W2Ru2Cu3Ni (Fmmm) | PBEsol | volume: 13 Å³/atom